Within HSE, interstitial C in β-Si3N4 (space group P63/m) (charge +3, spin 1/2, about Cs symmetry, nucleus: N with 3 Si at 1.72 to 1.75 Å, 2.61 Å from the atom with the most spin) is found to have a ¹⁴N isotropic hyperfine coupling constant of 4.18 MHz, a ¹⁴N anisotropic hyperfine constant b (A∥ = a + 2b) of 1.15 MHz, an e²Qq/h (¹⁴N) of -2.22 MHz, a η_Q of 0.23, a site spin magnetisation (Voronoi-cell integration) of 0.021 electrons and a s-projected spin magnetization within the atom's PAW sphere of 0.002 electrons.